First-principles data

Compound; Symmetry; Case; Method; Remark; Surface energy [J/m2]
BaCu2Se2 (11-20); P-3m1; 4.2 Å thick layer; PET-MAD-S 1.6 (machine-learned potential); -; 0.30
TaIr (100); Pmma; 6.9 Å thick layer; DFT-r2SCAN; -; 2.64
Ca3ZnAl3Sn2 (10-10); P-62m; 6.3 Å thick layer; DFT (LDA); doubtful: it includes the strain energy of another functional's geometry; 1.02
Ba2MgP2 (100); Cmc21; 4.4 Å thick layer; DFT-HSE06; -; 0.57
CaZn; Pm-3m; (110) surface, 10.2 Å film; r²SCAN+rVV10; -; 0.83
BaCuSeF; P4/nmm; (100) surface, 4.2 Å film; DFT-PBEsol; -; 0.53
Hf3Au5 (110); P4/mmm; 9.9 Å thick layer; r²SCAN+rVV10; doubtful: it includes the strain energy of another functional's geometry; 1.61
MgB2C2 (001); Pnnm; 6.9 Å thick layer; PBEsol+D3(BJ); doubtful: it includes the strain energy of another functional's geometry; 3.13
ScIrBi (110); F-43m; 11.3 Å thick layer; PET-OMAD-S (machine-learned potential); -; 1.10
Ti4NiAl7 (001); Immm; 6.0 Å thick layer; MACE-MPA-0 (machine-learned potential); -; 1.76
TlAuI6; C2/m; (110) surface, 12.9 Å film; optB88-vdW; doubtful: it includes the strain energy of another functional's geometry; 0.19
Ni4CuAl3; P4/mmm; (110) surface, 4.1 Å film; DFT (LDA); doubtful: it includes the strain energy of another functional's geometry; 2.07